{"compound": "Al4PtCa", "space_group": "P21/m", "system": "substitutional Pb impurity at the Al site (PbAl) (4-fold site), 1 of 16 replaced", "method": "PBEsol", "substitution energy E_sub [eV]": 1.38}
{"compound": "Nb2MnBa3O9", "space_group": "P-3m1", "system": "neutral vacancy on the Nb sublattice (VNb), 30-atom simulation cell, with respect to the elemental phases", "method": "HSE06", "remark": "doubtful: it includes the strain energy of another functional's geometry", "E_f [eV]": 11.68}
{"compound": "(0 1 0)-oriented RuHfSi surface", "space_group": "Pnma", "system": "8.1 Å thin film", "method": "r²SCAN", "E_vac − E_F [eV]": 4.51}
{"compound": "Mo2NbHf3N6", "space_group": "R3", "method": "PBEsol", "N(E) within ~0.4 eV of E_F [states/eV per atom]": 0.270}
{"compound": "(1 0 1)-oriented SnAu2Y2 surface", "space_group": "P42/mnm", "system": "10.7 Å thin film", "method": "HSE06", "E_vac − E_F [eV]": 3.58}
{"compound": "(1 1 0)-oriented CoIrHfSc surface", "space_group": "F-43m", "system": "6.7 Å thin film", "method": "PBEsol+DMFT", "largest paramagnetic-state d-shell local moment at long times [μ_B]": 0.408, "maximum equal-time d-shell moment [μ_B]": 1.507, "quasiparticle mass enhancement": 1.323}
{"compound": "(1 0 0)-oriented AuZr8 surface", "space_group": "I4/mmm", "system": "9.6 Å thin film", "method": "BEEF-vdW", "calculated E_g [eV]": 0.00}
{"compound": "BiCu", "system": "substitutional Sb impurity at the Bi site (SbBi) (11-fold site) in a sheet, 1 of 16 replaced", "method": "PET-OMat-S (machine-learned potential)", "substitution energy E_sub [eV]": 0.05}
{"compound": "ordered MoSe1.5Te0.5", "space_group": "Pm", "system": "substitutional In impurity at the Mo site (InMo) (next to 2 Mo, 5 Se and 1 Te), 1 of 8 replaced", "method": "rVV10", "N(E) within ~0.4 eV of E_F [states/eV per atom]": 0.378}
{"compound": "VInMgCl6", "space_group": "P312", "system": "neutral vacancy on the Cl sublattice (v_Cl), 27-atom simulation cell, with respect to the elemental phases", "method": "MACE-MPA-0 (machine-learned potential)", "remark": "doubtful: it relaxed to a cell whose proportions differ from the given one's by over 8%", "E_f [eV]": 2.21}
{"compound": "(1 0 0)-oriented InZn2Au2 surface", "space_group": "P4/mbm", "system": "7.8 Å thin film", "method": "PBEsol", "N(E) within ~0.2 eV of E_F [states/eV per atom]": 0.367}
{"compound": "(0 1 0)-oriented GaHf5 surface", "space_group": "Cmmm", "system": "19.6 Å thin film", "method": "r²SCAN", "⟨d_NN⟩ [Å]": 3.024, "film thickness t from the outermost nuclear positions [Å]": 17.39, "separation of the closest pair of atoms [Å]": 2.977}
{"compound": "TiPdZnAl", "space_group": "F-43m", "system": "neutral Al vacancy, 32-atom cell, from the pure elements", "method": "r²SCAN", "E_f [eV]": 1.47}
{"compound": "LaPd4Ga", "space_group": "Cmmm", "system": "Pb substituting for Ga, 1 in 6", "method": "PBEsol", "N(E) within ~0.4 eV of E_F [states/eV per atom]": 0.374}
{"compound": "(1 0 0)-oriented TiMgLi2O4 surface", "space_group": "I-4m2", "system": "4.0 Å thin film", "method": "HSE06", "calculated E_g [eV]": 5.43}
{"compound": "SrPtO3", "space_group": "R-3", "method": "PBEsol", "lowest ω_opt(Γ) (< 0 if imaginary) [cm^-1]": 132.6}